Relaxed structures from a DFT study of interstitial N at the threading edge (a-type) dislocation in GaN (P63mc)

They can include metastable forms and reference structures, such as a clean host or a free molecule. Learned potentials proposed many of the starting structures, and made any amorphous part.

The defect in the dipole's cell (Ga340N341, charge -1), relaxed in r2SCAN:
681
Lattice="27.1075 0 -0.0001 1.6682 27.6389 -0.0003 0 0 10.3674" pbc="T T T"
Ga 19.449 0.194 0.004
Ga 16.07 0.329 0.008
Ga 12.674 0.52 0.006
Ga 9.28 0.687 0.002
Ga 17.818 2.951 0.002
Ga 14.467 3.093 0.002
Ga 11.063 3.298 0.001
Ga 7.603 3.461 0
Ga 19.519 5.641 -0.001
Ga 16.258 5.728 -0.001
Ga 18.033 8.441 0.004
Ga 21.16 8.38 0.001
Ga 14.948 8.581 0.004
Ga 11.94 8.787 0.001
Ga 19.638 11.185 0.006
Ga 22.709 11.155 -0.001
Ga 16.605 11.333 0.007
Ga 13.614 11.539 0.003
Ga 21.182 13.922 0.004
Ga 18.177 14.08 0.011
Ga 15.195 14.3 0.009
Ga 12.214 14.521 0.005
Ga 19.747 16.806 0.019
Ga 16.787 17.061 0.021
Ga 13.783 17.257 0.013
Ga 10.728 17.386 0.005
Ga 18.497 19.808 0.039
Ga 15.456 19.986 0.022
Ga 12.35 20.115 0.01
Ga 9.205 20.177 0
Ga 17.436 22.621 0.02
Ga 14.136 22.792 0.011
Ga 10.866 22.89 0.003
Ga 22.786 25.065 0.005
Ga 19.349 25.208 0.018
Ga 15.947 25.394 0.013
Ga 9.253 25.626 -0.001
Ga 12.582 25.559 0.006
Ga 21.363 19.49 0.119
N 22.237 21.277 0.113
Ga 20.721 22.46 0.123
N 21.159 8.382 1.95
N 24.298 8.411 1.945
N 27.41 8.536 1.942
N 3.334 8.759 1.935
N 11.929 8.81 1.941
N 6.156 9.166 1.89
N 9.115 9.198 1.889
N 19.64 11.192 1.946
N 22.706 11.162 1.938
N 25.76 11.262 1.932
N 1.651 11.489 1.931
N 13.62 11.56 1.947
N 4.583 11.798 1.919
N 10.688 11.838 1.927
N 7.632 11.938 1.918
N 21.179 13.924 1.935
N 24.212 13.969 1.919
N 18.182 14.092 1.949
N 27.188 14.221 1.923
N 3.05 14.488 1.923
N 12.227 14.542 1.943
N 6.093 14.645 1.928
N 9.178 14.661 1.934
N 22.688 16.622 1.893
N 19.735 16.809 1.946
N 25.628 16.938 1.906
N 1.497 17.203 1.914
N 4.543 17.365 1.928
N 7.635 17.428 1.937
N 10.73 17.397 1.946
N 23.987 19.617 1.865
N 26.948 19.909 1.891
N 2.916 20.067 1.921
N 6.05 20.158 1.937
N 9.202 20.176 1.947
N 24.786 22.465 1.901
N 28.132 22.669 1.927
N 4.329 22.821 1.94
N 26.245 25.226 1.947
N 2.549 25.406 1.946
N 19.446 0.173 1.971
N 22.797 0.179 1.962
N 16.068 0.304 1.974
N 26.201 0.322 1.956
N 2.506 0.5 1.958
N 12.674 0.492 1.973
N 5.911 0.667 1.968
N 9.279 0.667 1.973
N 17.817 2.932 1.966
N 21.13 2.886 1.962
N 24.454 2.927 1.959
N 0.721 3.061 1.959
N 14.464 3.07 1.969
N 4.138 3.252 1.965
N 11.062 3.268 1.972
N 7.603 3.451 1.982
N 19.516 5.633 1.96
N 22.772 5.622 1.956
N 16.252 5.72 1.964
N 26.049 5.692 1.956
N 2.268 5.847 1.96
N 12.944 5.883 1.967
N 5.683 6.119 1.973
N 9.536 6.156 1.976
N 18.03 8.447 1.953
N 14.941 8.596 1.953
N 16.611 11.348 1.951
N 15.204 14.322 1.953
N 16.784 17.08 1.962
N 13.785 17.274 1.954
N 21.307 19.524 2.028
N 18.453 19.825 1.973
N 15.432 19.998 1.963
N 12.34 20.119 1.955
N 17.42 22.603 1.987
N 14.126 22.779 1.97
N 7.602 22.893 1.951
N 10.862 22.879 1.96
N 22.771 25.037 1.974
N 19.338 25.181 1.987
N 15.94 25.369 1.977
N 12.579 25.539 1.97
N 5.92 25.556 1.954
N 9.252 25.607 1.963
N 20.726 22.406 2.074
Ga 22.593 21.171 2.28
Ga 25.535 18.794 2.542
Ga 26.476 21.71 2.525
Ga 24.552 24.241 2.549
Ga 19.466 2.02 2.594
Ga 22.796 2.025 2.588
Ga 16.113 2.143 2.599
Ga 26.166 2.154 2.587
Ga 2.463 2.336 2.591
Ga 12.726 2.333 2.6
Ga 5.897 2.523 2.597
Ga 9.305 2.526 2.6
Ga 21.141 4.726 2.592
Ga 17.865 4.774 2.595
Ga 24.424 4.766 2.589
Ga 0.638 4.893 2.589
Ga 14.56 4.907 2.596
Ga 4.029 5.086 2.595
Ga 11.179 5.107 2.599
Ga 7.596 5.315 2.636
Ga 19.576 7.472 2.596
Ga 22.738 7.461 2.592
Ga 25.896 7.529 2.59
Ga 16.435 7.559 2.598
Ga 1.907 7.669 2.591
Ga 13.342 7.707 2.598
Ga 4.929 7.883 2.593
Ga 10.339 7.915 2.595
Ga 21.167 10.216 2.595
Ga 24.262 10.246 2.589
Ga 18.082 10.284 2.6
Ga 15.046 10.44 2.599
Ga 27.327 10.375 2.586
Ga 3.221 10.601 2.584
Ga 12.056 10.651 2.593
Ga 6.139 10.961 2.586
Ga 9.139 10.986 2.588
Ga 19.641 13.018 2.599
Ga 22.709 12.986 2.587
Ga 25.765 13.092 2.579
Ga 16.629 13.188 2.601
Ga 1.643 13.333 2.577
Ga 13.647 13.406 2.597
Ga 4.609 13.613 2.583
Ga 10.673 13.649 2.594
Ga 7.638 13.738 2.588
Ga 21.174 15.731 2.592
Ga 24.238 15.783 2.565
Ga 18.188 15.924 2.603
Ga 27.189 16.066 2.565
Ga 15.226 16.168 2.605
Ga 3.059 16.32 2.574
Ga 12.226 16.37 2.599
Ga 6.101 16.466 2.584
Ga 9.175 16.481 2.592
Ga 22.698 18.395 2.554
Ga 19.799 18.629 2.621
Ga 16.889 18.928 2.615
Ga 1.413 19.044 2.558
Ga 13.854 19.111 2.604
Ga 4.5 19.196 2.575
Ga 10.757 19.227 2.595
Ga 7.628 19.257 2.586
Ga 19.032 21.602 2.645
Ga 15.726 21.817 2.605
Ga 2.707 21.89 2.561
Ga 12.468 21.949 2.596
Ga 5.979 21.989 2.577
Ga 9.226 22.008 2.588
Ga 21.01 24.209 2.63
Ga 17.595 24.43 2.603
Ga 27.988 24.491 2.559
Ga 14.223 24.612 2.599
Ga 4.263 24.652 2.575
Ga 7.593 24.729 2.585
Ga 10.9 24.715 2.593
Ga 22.79 26.906 2.585
Ga 19.399 27.016 2.603
Ga 26.194 27.049 2.581
Ga 2.501 27.235 2.581
Ga 16.002 27.204 2.601
Ga 5.903 27.397 2.586
Ga 12.613 27.382 2.597
Ga 9.262 27.453 2.592
Ga 7.644 8.452 2.718
N 26.168 2.187 4.549
N 24.424 4.787 4.547
N 0.635 4.917 4.548
N 19.578 7.471 4.544
N 22.737 7.463 4.54
N 25.89 7.529 4.535
N 16.443 7.552 4.544
N 1.891 7.661 4.53
N 13.364 7.691 4.538
N 4.898 7.859 4.522
N 10.377 7.886 4.524
N 7.648 8.158 4.511
N 21.165 10.206 4.537
N 24.267 10.234 4.53
N 18.076 10.268 4.541
N 15.039 10.416 4.541
N 27.336 10.358 4.526
N 3.232 10.581 4.524
N 12.048 10.629 4.534
N 6.156 10.916 4.505
N 9.126 10.943 4.506
N 19.629 12.996 4.536
N 22.713 12.967 4.524
N 25.781 13.071 4.516
N 16.608 13.158 4.542
N 1.66 13.312 4.519
N 13.63 13.38 4.541
N 4.627 13.588 4.516
N 10.659 13.625 4.527
N 7.641 13.716 4.517
N 21.167 15.702 4.523
N 24.246 15.757 4.496
N 18.157 15.88 4.54
N 27.195 16.048 4.506
N 15.211 16.142 4.549
N 3.07 16.299 4.515
N 12.214 16.351 4.54
N 6.107 16.451 4.523
N 9.171 16.466 4.531
N 22.686 18.367 4.468
N 19.737 18.543 4.537
N 25.517 18.774 4.477
N 1.408 19.026 4.504
N 4.499 19.188 4.523
N 10.756 19.219 4.544
N 7.628 19.252 4.534
N 22.943 21.395 4.453
N 26.474 21.715 4.506
N 2.701 21.899 4.525
N 5.978 21.998 4.537
N 9.229 22.016 4.547
N 24.549 24.325 4.526
N 27.991 24.528 4.527
N 4.266 24.678 4.539
N 7.596 24.749 4.548
N 26.197 27.087 4.548
N 2.506 27.272 4.545
N 19.464 2.046 4.559
N 22.8 2.057 4.552
N 16.115 2.163 4.562
N 2.466 2.371 4.554
N 12.725 2.36 4.565
N 5.901 2.549 4.566
N 9.303 2.549 4.571
N 21.142 4.742 4.55
N 17.867 4.788 4.554
N 14.566 4.922 4.556
N 4.027 5.114 4.558
N 11.185 5.129 4.564
N 7.601 5.326 4.594
N 16.886 18.899 4.56
N 13.853 19.096 4.553
N 19.097 21.571 4.621
N 15.75 21.819 4.575
N 12.476 21.955 4.558
N 21.067 24.221 4.602
N 17.609 24.447 4.574
N 14.227 24.632 4.565
N 10.902 24.733 4.556
N 19.408 27.027 4.573
N 22.792 26.952 4.558
N 16.003 27.229 4.567
N 5.908 27.426 4.552
N 12.612 27.407 4.564
N 9.263 27.476 4.559
Ga 25.616 16.945 5.143
Ga 23.912 19.673 5.091
Ga 26.901 19.904 5.135
Ga 24.638 22.458 5.079
Ga 28.086 22.688 5.143
Ga 19.45 0.192 5.187
Ga 22.803 0.205 5.177
Ga 16.079 0.315 5.192
Ga 26.197 0.346 5.175
Ga 2.504 0.53 5.177
Ga 12.678 0.515 5.19
Ga 5.911 0.688 5.181
Ga 9.282 0.685 5.186
Ga 17.818 2.949 5.186
Ga 21.132 2.901 5.182
Ga 24.456 2.95 5.178
Ga 0.718 3.087 5.178
Ga 14.469 3.088 5.187
Ga 4.138 3.284 5.179
Ga 11.064 3.295 5.185
Ga 7.603 3.46 5.184
Ga 19.519 5.639 5.183
Ga 22.772 5.632 5.18
Ga 16.258 5.726 5.183
Ga 26.045 5.704 5.176
Ga 2.26 5.859 5.172
Ga 12.954 5.888 5.177
Ga 5.684 6.143 5.17
Ga 9.535 6.182 5.172
Ga 18.032 8.438 5.188
Ga 21.16 8.378 5.185
Ga 24.297 8.407 5.18
Ga 27.406 8.527 5.178
Ga 14.947 8.578 5.188
Ga 3.326 8.741 5.178
Ga 11.94 8.786 5.184
Ga 6.19 9.111 5.16
Ga 9.088 9.142 5.16
Ga 19.636 11.178 5.19
Ga 22.71 11.152 5.183
Ga 16.601 11.326 5.191
Ga 25.769 11.252 5.176
Ga 1.66 11.474 5.172
Ga 13.612 11.537 5.187
Ga 4.603 11.772 5.171
Ga 10.671 11.81 5.179
Ga 7.634 11.914 5.174
Ga 21.179 13.907 5.188
Ga 24.223 13.961 5.173
Ga 18.165 14.061 5.196
Ga 27.198 14.213 5.163
Ga 15.191 14.298 5.193
Ga 3.065 14.471 5.169
Ga 12.212 14.521 5.188
Ga 6.099 14.632 5.175
Ga 9.172 14.647 5.182
Ga 22.703 16.615 5.182
Ga 19.713 16.74 5.213
Ga 16.779 17.057 5.202
Ga 1.494 17.192 5.159
Ga 13.779 17.257 5.197
Ga 4.542 17.356 5.171
Ga 7.633 17.422 5.18
Ga 10.725 17.386 5.189
Ga 18.48 19.79 5.235
Ga 15.451 19.986 5.206
Ga 2.891 20.065 5.159
Ga 12.347 20.115 5.194
Ga 6.04 20.16 5.174
Ga 9.201 20.177 5.184
Ga 21.035 22.331 5.224
Ga 17.492 22.607 5.216
Ga 4.312 22.836 5.165
Ga 14.15 22.789 5.196
Ga 7.598 22.906 5.177
Ga 10.868 22.89 5.187
Ga 22.799 25.083 5.183
Ga 19.375 25.163 5.207
Ga 26.228 25.232 5.16
Ga 2.539 25.43 5.166
Ga 15.959 25.382 5.196
Ga 5.916 25.577 5.175
Ga 9.253 25.624 5.183
Ga 12.586 25.556 5.189
Ga 21.276 19.246 5.301
N 23.994 19.663 7.024
N 22.801 0.182 7.145
N 26.2 0.317 7.139
N 2.506 0.499 7.141
N 21.131 2.885 7.146
N 24.455 2.928 7.142
N 0.72 3.059 7.142
N 4.138 3.252 7.149
N 19.516 5.632 7.144
N 22.772 5.622 7.14
N 16.252 5.719 7.147
N 26.05 5.693 7.139
N 2.267 5.846 7.143
N 18.031 8.447 7.137
N 21.159 8.383 7.134
N 24.298 8.412 7.129
N 27.409 8.538 7.125
N 14.941 8.595 7.137
N 3.333 8.76 7.118
N 11.929 8.809 7.125
N 6.156 9.166 7.074
N 9.115 9.198 7.072
N 19.641 11.195 7.131
N 22.706 11.164 7.122
N 16.61 11.348 7.135
N 25.759 11.265 7.116
N 1.65 11.49 7.114
N 13.62 11.56 7.13
N 4.583 11.798 7.103
N 10.688 11.838 7.11
N 7.632 11.938 7.102
N 21.182 13.93 7.118
N 24.21 13.979 7.104
N 18.181 14.09 7.135
N 27.186 14.224 7.104
N 15.205 14.321 7.136
N 3.05 14.489 7.107
N 12.227 14.542 7.127
N 6.093 14.646 7.112
N 9.178 14.662 7.118
N 22.692 16.658 7.094
N 19.732 16.799 7.139
N 25.622 16.943 7.078
N 16.787 17.079 7.145
N 1.495 17.205 7.099
N 13.787 17.275 7.138
N 4.542 17.366 7.111
N 7.635 17.429 7.121
N 10.731 17.397 7.13
N 21.294 19.526 7.111
N 26.949 19.91 7.071
N 15.442 19.996 7.148
N 2.914 20.068 7.102
N 12.344 20.119 7.139
N 6.05 20.159 7.119
N 9.204 20.176 7.131
N 24.714 22.455 7.066
N 28.119 22.674 7.101
N 4.325 22.821 7.122
N 7.603 22.893 7.134
N 10.867 22.877 7.144
N 26.241 25.21 7.127
N 2.548 25.404 7.129
N 5.92 25.555 7.138
N 9.253 25.605 7.146
N 19.45 0.171 7.155
N 16.077 0.291 7.157
N 12.678 0.487 7.156
N 5.911 0.667 7.151
N 9.281 0.665 7.157
N 17.817 2.931 7.15
N 14.467 3.065 7.152
N 11.063 3.266 7.156
N 7.603 3.451 7.166
N 12.946 5.881 7.151
N 5.683 6.119 7.157
N 9.537 6.155 7.159
N 18.466 19.815 7.164
N 21.028 22.333 7.195
N 17.482 22.591 7.172
N 14.144 22.775 7.154
N 19.369 25.144 7.172
N 22.8 25.06 7.157
N 15.953 25.358 7.16
N 12.584 25.535 7.153
Ga 27.185 16.068 7.745
Ga 22.689 18.459 7.749
Ga 25.545 18.785 7.703
Ga 1.418 19.044 7.742
Ga 23.126 21.335 7.664
Ga 26.501 21.704 7.702
Ga 2.707 21.889 7.741
Ga 24.559 24.272 7.744
Ga 27.992 24.493 7.748
Ga 19.466 2.019 7.778
Ga 22.798 2.027 7.773
Ga 16.117 2.136 7.781
Ga 26.165 2.152 7.771
Ga 2.463 2.335 7.774
Ga 12.728 2.33 7.783
Ga 5.898 2.523 7.78
Ga 9.306 2.525 7.784
Ga 21.141 4.725 7.776
Ga 17.865 4.773 7.779
Ga 24.425 4.767 7.773
Ga 0.638 4.892 7.773
Ga 14.561 4.904 7.779
Ga 4.029 5.086 7.779
Ga 11.18 5.106 7.783
Ga 7.596 5.315 7.819
Ga 19.576 7.472 7.78
Ga 22.738 7.462 7.776
Ga 25.896 7.529 7.774
Ga 16.435 7.558 7.782
Ga 1.906 7.669 7.774
Ga 13.343 7.706 7.782
Ga 4.929 7.883 7.776
Ga 10.339 7.915 7.779
Ga 21.167 10.217 7.779
Ga 24.262 10.247 7.773
Ga 18.083 10.285 7.784
Ga 15.046 10.439 7.784
Ga 27.326 10.376 7.77
Ga 3.221 10.601 7.767
Ga 12.056 10.651 7.777
Ga 6.139 10.961 7.77
Ga 9.139 10.986 7.772
Ga 19.644 13.021 7.784
Ga 22.71 12.988 7.772
Ga 25.763 13.096 7.762
Ga 16.628 13.187 7.787
Ga 1.641 13.335 7.759
Ga 13.647 13.406 7.781
Ga 4.609 13.613 7.767
Ga 10.673 13.649 7.778
Ga 7.638 13.738 7.772
Ga 21.182 15.739 7.782
Ga 24.234 15.795 7.756
Ga 18.186 15.921 7.797
Ga 15.227 16.169 7.788
Ga 3.058 16.32 7.758
Ga 12.227 16.371 7.783
Ga 6.101 16.466 7.768
Ga 9.175 16.481 7.776
Ga 19.816 18.627 7.815
Ga 16.896 18.926 7.804
Ga 13.859 19.112 7.788
Ga 4.5 19.197 7.758
Ga 10.759 19.228 7.779
Ga 7.628 19.258 7.769
Ga 19.133 21.577 7.781
Ga 15.753 21.813 7.783
Ga 12.476 21.949 7.779
Ga 5.979 21.989 7.76
Ga 9.229 22.008 7.771
Ga 21.069 24.186 7.783
Ga 17.611 24.42 7.791
Ga 14.229 24.609 7.783
Ga 4.263 24.651 7.759
Ga 7.594 24.729 7.769
Ga 10.902 24.714 7.776
Ga 22.795 26.918 7.777
Ga 19.411 26.999 7.78
Ga 26.195 27.046 7.762
Ga 2.501 27.234 7.765
Ga 16.007 27.197 7.783
Ga 5.904 27.396 7.77
Ga 12.615 27.38 7.78
Ga 9.262 27.452 7.776
Ga 7.644 8.452 7.901
N 25.628 18.702 9.633
N 23.432 21.288 9.616
N 19.465 2.048 9.742
N 22.8 2.056 9.737
N 16.111 2.172 9.744
N 26.169 2.19 9.732
N 2.467 2.373 9.737
N 12.723 2.364 9.748
N 21.142 4.743 9.734
N 17.867 4.79 9.737
N 24.424 4.787 9.731
N 0.635 4.918 9.731
N 14.565 4.926 9.739
N 4.027 5.114 9.742
N 11.184 5.131 9.747
N 19.578 7.473 9.727
N 22.736 7.464 9.723
N 25.889 7.529 9.719
N 16.444 7.554 9.727
N 1.891 7.66 9.713
N 13.364 7.694 9.722
N 4.9 7.858 9.705
N 10.378 7.887 9.708
N 7.65 8.158 9.694
N 21.165 10.208 9.721
N 24.265 10.235 9.714
N 18.078 10.272 9.725
N 15.042 10.42 9.725
N 27.336 10.357 9.71
N 3.235 10.578 9.707
N 12.05 10.63 9.717
N 6.158 10.915 9.688
N 9.128 10.943 9.689
N 19.634 13.004 9.72
N 22.712 12.971 9.709
N 25.781 13.07 9.7
N 16.618 13.168 9.727
N 1.669 13.302 9.701
N 13.634 13.382 9.724
N 4.631 13.585 9.699
N 10.661 13.625 9.71
N 7.643 13.715 9.701
N 21.174 15.717 9.706
N 24.251 15.762 9.683
N 18.184 15.908 9.732
N 27.222 16.02 9.685
N 15.219 16.144 9.732
N 3.082 16.294 9.698
N 6.113 16.449 9.706
N 12.219 16.351 9.724
N 9.175 16.466 9.715
N 22.706 18.413 9.659
N 19.827 18.621 9.741
N 16.901 18.904 9.747
N 1.449 19.018 9.686
N 13.858 19.096 9.736
N 4.515 19.186 9.705
N 10.76 19.218 9.727
N 7.634 19.251 9.717
N 26.562 21.706 9.672
N 2.727 21.899 9.705
N 5.987 21.998 9.72
N 9.23 22.015 9.73
N 12.47 21.955 9.74
N 24.567 24.325 9.713
N 28 24.53 9.714
N 14.221 24.636 9.748
N 4.27 24.68 9.723
N 7.597 24.75 9.732
N 10.9 24.734 9.74
N 22.791 26.946 9.748
N 19.396 27.054 9.748
N 26.201 27.094 9.727
N 15.997 27.239 9.749
N 2.508 27.276 9.728
N 5.909 27.428 9.736
N 12.61 27.41 9.747
N 9.263 27.477 9.742
N 5.901 2.549 9.75
N 9.303 2.55 9.754
N 7.601 5.327 9.777
N 19.016 21.62 9.761
N 15.725 21.821 9.75
N 21.017 24.266 9.761
N 17.59 24.466 9.76
Ga 6.191 9.11 10.344
Ga 9.088 9.142 10.344
Ga 27.208 14.196 10.349
Ga 22.703 16.654 10.345
Ga 25.653 16.902 10.337
Ga 1.508 17.185 10.341
Ga 24.08 19.54 10.327
Ga 26.954 19.892 10.323
Ga 2.916 20.066 10.346
Ga 28.131 22.69 10.336
Ga 22.802 0.203 10.362
Ga 26.2 0.35 10.359
Ga 2.506 0.532 10.361
Ga 5.911 0.689 10.365
Ga 21.133 2.903 10.366
Ga 24.456 2.949 10.362
Ga 0.718 3.089 10.361
Ga 4.138 3.285 10.363
Ga 22.772 5.632 10.364
Ga 26.045 5.704 10.36
Ga 2.26 5.859 10.355
Ga 12.953 5.891 10.361
Ga 5.684 6.143 10.354
Ga 9.534 6.184 10.355
Ga 24.297 8.408 10.364
Ga 27.406 8.526 10.362
Ga 3.327 8.739 10.362
Ga 25.769 11.251 10.36
Ga 1.663 11.468 10.356
Ga 4.605 11.771 10.355
Ga 10.672 11.81 10.363
Ga 7.635 11.914 10.357
Ga 24.222 13.964 10.356
Ga 3.069 14.467 10.352
Ga 6.102 14.631 10.359
Ga 9.174 14.647 10.365
Ga 4.549 17.355 10.354
Ga 7.637 17.421 10.363
Ga 6.05 20.16 10.358
Ga 24.835 22.484 10.358
Ga 4.326 22.839 10.35
Ga 7.602 22.907 10.361
Ga 26.237 25.248 10.354
Ga 2.545 25.435 10.352
Ga 5.919 25.579 10.359
